Simulation summary

amorphous Ga-Zn oxide (Ga:Zn = 2:1), H atom (neighbours Ga at 1.60 Å (which has 3 O), Zn at 1.91 Å (3 O); nearest O at 2.66 and 2.72 Å) at an O vacancy holding one H (charge +1; as H on metal; the missing O was bonded to 2 Ga and 2 Zn; nearest metals Ga at 2.2 Å, Zn at 2.4 Å, Ga at 2.4 Å, Zn at 2.6 Å and Ga at 3.5 Å) | HSE06 on r²SCAN geometries (remark: such values missed their lab check, which had only other elements; a learned potential made the glass) | C_Q(²H): 0.070 MHz | electric-field-gradient (EFG) asymmetry η: 0.28
gaseous YH(NMe2)2, name: bis(dimethylamido)hydridoyttrium | ωB97X-D3(BJ) | Hirshfeld charge on Y: 0.77 e | Hirshfeld charge of the monatomic H ligand on the Y center: -0.29 e | Hirshfeld charge q(NMe2) of each dimethylamido ligand: -0.24 e
monoclinic hafnia in P2₁/c, no. 14, titanium–fluorine complex (Ti_Hf–Fᵢ), charge -2, spin 1/2, about C1 symmetry, nucleus: Hf with 7 O at 2.01 to 2.32 Å, 3.72 Å from the atom with the most spin | PBEsol on HSE06 geometries | atomic spin population (Voronoi partitioning): 0.010 electrons
sinoite (disilicon dinitride oxide), carbon–nitrogen complex (CN–NO), charge +1, spin 1/2, about C1 symmetry, nucleus: Si with 1 O at 1.61 Å, 2 N at 1.72 to 1.73 Å and 1 C at 1.89 Å, 2.93 Å from the atom with the most spin | PBEsol on HSE06 geometries | atomic spin population (Voronoi partitioning): 0.032 electrons
Si-O bond breaking by H₃PO₄(aq) in SiO₂ modeled as a Si(OSiH₃)(OH)₂-OSiH₃ cluster, 1 further explicit water, etchant at 1 mol/L, a second alternative to the lowest path found, associative path | PBE0-D3(BJ)/SMD//B3LYP-D4 (remark: this method missed its lab check; a structure keeps a stray imaginary mode) | overall free-energy barrier ΔG‡ (25 °C, largest climb from the reactants or any earlier minimum): 78.0 kJ/mol
N_O point defect close to the interface of amorphous HfO₂ on amorphous InGaZn₄O₇, d = 4.0 Å from interface 2 into a-InGaZn₄O₇, first shell 1 Ga / 2 Zn | HSE06 (remark: one site in one model; a metastable level; the glass itself may hold the carrier; includes a wider rearrangement of the stack; not converged with the cell's size; an unsure charge correction; this method missed its lab check) | E(+5/+4) − E_V, with E_V of amorphous InGaZn₄O₇: 2.30 eV | E_CBM(a-InGaZn₄O₇) − ε(+5/+4): 0.17 eV | E(+5/+4) − E_V, with E_V of amorphous HfO₂: 2.33 eV | E_CBM(a-HfO₂) − ε(+5/+4): 3.22 eV
cleavage of the W–O bond by aqueous F⁻ in the WO₂(OH)-OWO₂OH cluster model of WO₃, explicit solvation by 3 further H2O, 1 mol dm⁻³ etchant, mechanism in which the metal first coordinates the new ligand | LC-ωPBE-D3(BJ)/SMD//B3LYP-D4 (remark: this method missed its lab check; the change with temperature is unreliable; rough, as its top isn't a saddle; the metal has fewer neighbors than in many solids, so may react far more easily than its film; the metal may hold too few waters; ωB97M-V's barriers on metals are below measured ones; forms with a further bridge, which can be much lower, were left out) | decadic logarithm of the Eyring–Polanyi rate per bond in s⁻¹ at 80 °C with etchant at 1 mol dm⁻³: 7.9
ZB gallium(III) arsenide, silver hopping between interstitial positions, path: the lowest for long-range travel, charge +1 | HSE06 (remark: a rival form or path lies close; the same calculation in r2SCAN missed its lab check) | activation volume for migration (positive when the barrier increases with pressure): 4.1 Å³ | biaxial strain sensitivity of the activation energy for migration, (001) plane, tension positive: -21 meV/% | lower limit over orientations of the slope of hopping barrier versus tensile strain, uniaxial loading along [110]: -24 meV/% | max. dE_m/dε over orientations (uniaxial stress ∥ [110], tensile ε > 0): 4 meV/%
α-cristobalite SiO₂(101) at a hydroxyl coverage of 4.9 nm⁻² (one OH per silanol Si), reaction Ge-O-H* + ZnEt2 → Ge-O-ZnEt* + C2H6 (next cycle's ligand exchange; following O-H* + GeCl4 → O-GeCl3* + HCl and then O-GeCl3* + H2O → O-GeCl2(OH)* + HCl and then O-GeCl2(OH)* + H2O → O-GeCl(OH)2* + HCl and then O-GeCl(OH)2* + H2O → O-Ge(OH)3* + HCl; the grafted Ge is bonded to one O of the surface), in-plane supercell area of 1.63 nm² | HSE06-D3(BJ)//r²SCAN+rVV10 with a CCSD(T) cluster correction (remark: not checked against measurements) | ΔE_ads of the pre-reaction complex (negative when bound): -0.79 eV
pristine hexagonal La₂O₃(0001), O atom (in C5H7O2; bonded to C, and to 3 La of the surface) of reacted acetylacetone (enol) (split into C5H7O2 (on La) and H (on O)), coverage 0.83 × 10¹⁴ cm⁻² | PBEsol ΔSCF on r²SCAN+rVV10 geometries (remark: not checked against measurements; other products may be lower; a little less sure, as it converged slowly) | O 1s XPS chemical shift from O bound to C in gas-phase acetylacetone (Hacac): -1.13 eV
cubic nickel monoaluminide (NiAl) in Pm3̄m, no. 221, helium interstitial (Heᵢ), preferred site, He(g) reference state | r²SCAN+rVV10 on rescaled r²SCAN geometries (remark: not checked against measurements) | E_sol (no ZPE): 5.01 eV | ZPE-corrected solution energy (ZPE from r2SCAN): 5.11 eV
4H-silicon carbide, beryllium–hydrogen complex (Be_Si–Hᵢ), 4H polytype, charge 0, spin 1/2, on the quasi-cubic site of Si, about C1 symmetry, nucleus: Be with 1 H at 1.65 Å and 3 C at 1.74 to 1.93 Å, part of the defect, 1.93 Å from the atom with the most spin | r²SCAN on HSE06 geometries | isotropic ⁹Be HFCC a_iso: 4.04 MHz | dipolar hyperfine coupling constant T of ⁹Be (A∥ = a_iso + 2T): -1.23 MHz | e²qQ/h (⁹Be): 1.96 MHz | atomic spin population (Voronoi partitioning): 0.036 electrons
protolysis reaction HfF₄(g) + (CH₃)₃CNH₂(g) → Hf((CH₃)₃CNH)F₃(g) + HF(g) | CCSD(T)//ωB97X-D3(BJ) (remark: the same calculation in ωB97M-V missed its lab check on transition metals' reaction enthalpies) | H(products) − H(reactants) at 298 K: 89.3 kJ/mol
OH-terminated m-ZrO₂(1̄11) (4.5 bridging OH nm⁻²), C atom (in C4H12N2Zr; bonded to 3 H and N; one of 4 alike) of the adsorbed product of the step O-H* + O-Zr(NMe2)3* → (O)2Zr(NMe2)2* + HNMe2 (earlier: Zr(NMe2)4 binds at O-H and loses NMe2 as HNMe2), coverage 0.75 × 10¹⁴ cm⁻² | r²SCAN ΔSCF on r²SCAN+rVV10 geometries (remark: its lab check passed, but had no case like this; the product may have lower forms) | C 1s binding energy (referenced to the vacuum level of the adsorbate-free surface, calibrated to one measured line): 290.09 eV
cubic trinickel silicide (Ni₃Si) in Pm3̄m, no. 221, Cd impurity, element-rich limits at μ_i = μ_i(pure element) or where a vacancy formation energy reaches zero, other compounds neglected | optB86b-vdW on r²SCAN geometries (remark: not checked against measurements) | equilibrium interstitial diffusion activation energy Q in the Ni-rich limit, measured from its lowest-energy site: 5.87 eV | equilibrium interstitial diffusion activation energy Q in the Si-rich limit, measured from its lowest-energy site: 5.31 eV
wurtzite AlN with Zn on 25% of the cation sites and Ge on 25% of the cation sites, stress-free, one quasi-random Al24Zn12Ge12N48 cell | HSE06 on r²SCAN+rVV10 geometries (remark: this method missed its lab check) | calculated bandgap (counting any defect levels): 2.68 eV
Co(CO)₃(NO) on Co/Si-terminated CoSi(100) with 13.7 preadsorbed Si atoms per nm², in-plane cell area 1.17 nm² | rev-vdW-DF2 (remark: an adsorbed state may be short-lived) | net Bader charge of the adsorbate: -1.79 e | work function shift upon adsorption: 0.12 eV | maximum harmonic vibrational wavenumber of the adsorbate: 2050 cm-1
second transition state in the aqueous oxidation of the Si-Si bond of SiF3-SiH2CH3 (a cluster model of carbon-doped silicon) by HO2⁻, 3 further explicit waters, etchant at 1 mol/L, multistep oxidation; at this point: Si-O forms, Si-Si breaks and O-O breaks | ωB97M-V/SMD//B3LYP-D4 | Wiberg bond order (WBO) of the silicon–silicon bond to the leaving group: 0.66 | IAO-derived charge of the silicon center: 1.73 e | IAO charge on the leaving Si: 0.55 e
amorphous HfO2 on amorphous SiO2, Hf atom (bonded to 6 O at 1.98 to 2.20 Å; 3.7 Å from the defect's centre; 3.5 Å into the amorphous HfO2 from the interface) at interstitial H (charge +1; 4.0 Å into the amorphous HfO2 from the interface) in a stack | PBEsol ΔSCF on HSE06 geometries (remark: atoms' shifts narrowly missed their lab check; one small model of the interface; includes a wider rearrangement of the stack; the frozen core made Hf's shifts 21% too large in test molecules) | core-level shift (CLS) of Hf 4f from its mean binding energy inside the pristine (defect-free) amorphous HfO₂: 0.13 eV | initial-state component of the Hf 4f binding-energy shift, referenced to the average peak position inside the pristine a-HfO₂: 0.12 eV | final-state contribution to the Hf 4f core-level shift relative to the mean line inside defect-free amorphous HfO₂: 0.01 eV
amorphous In-Ga-Zn oxide (In:Ga:Zn = 2:1:2), O atom (bonded to 2 In and 2 Zn; 3.87 Å from the defect) at an O vacancy (charge +2; the missing O was bonded to 2 In, 1 Ga and 1 Zn; nearest metals Zn at 2.0 Å, Ga at 2.5 Å, In at 2.6 Å, In at 2.7 Å and Ga at 2.8 Å) | r²SCAN (remark: such values missed their lab check; a learned potential made the glass) | ¹⁷O quadrupolar coupling constant C_Q: -2.80 MHz | electric-field-gradient (EFG) asymmetry η: 0.25
fluorite PtAl2(110) with 16.2 O atoms per nm², deposited at random and annealed, mean of 2 realizations, slab cross-section 148 Å² | r²SCAN + Boltzmann transport (remark: this method missed its lab check on pure metals) | degree of diffuse electron scattering, 1 - p (0 when purely specular): 0.860 | dρ/d(1/t) per surface in the thick-film limit, averaged over transport directions: 12.51 μΩ cm nm | Δρ·d per surface, thick-film limit, I ∥ [11̄0]: 12.09 μΩ cm nm | Δρ·d per surface, thick-film limit, I ∥ [001]: 12.93 μΩ cm nm
surface Al(CH₃)₂Cl splitting into Al(CH₃)Cl and CH₃, all adsorbed, on Al/Ir-terminated IrAl(110) precovered with 2.9 PF₃ per nm², in-plane cell area 1.02 nm² | harmonic transition-state theory on r²SCAN+rVV10//rev-vdW-DF2 (remark: the same calculation in rev-vdW-DF2 missed its lab check on clean surfaces' barriers; a bond is so stretched that an adsorbate may be little more than its pieces; it may split as it lands; the saddle has no imaginary mode on a rigid slab; may be too fast, as any rise to the separated fragments isn't counted) | lg(k_fwd/s⁻¹) at 200 °C: 11.8 | lg(k_fwd/s⁻¹) at 300 °C: 12.0 | lg(k_fwd/s⁻¹) at 400 °C: 12.1
reaction TaH3(cyclo[CCHCHCHCH])(Cp)* → TaH3(Cp)* + cyclo[CCHCHCHCH]* on N-terminated ε-TaN(10-11) | optB88-vdW//rev-vdW-DF2 (remark: this method puts whole depositions too far uphill; an adsorbate's ring lies on the surface, and has nearly left its metal) | reaction energy relative to isolated adsorbed species, without coadsorbate interactions: -0.33 eV
amorphous multicomponent oxide with In, Ga and Zn cations in a mole ratio of 2:3:1, O atom (bonded to 3 Ga at 1.83 to 1.92 Å), pristine, quenched model 8 | r²SCAN with semicore states (remark: such values missed their lab check; a learned potential made the glass) | ¹⁷O quadrupolar coupling constant C_Q: 5.42 MHz